formula, symmetry, case, method, result
In6GaAlP8, R3m, -, r2SCAN meta-GGA, hole mass (harmonic mean over directions) 0.237 m_e
VRu2Zn, P4/mmm, under uniaxial strain of -1% in the [110] direction, vdW-DF-cx, volume 13.2 Å³/atom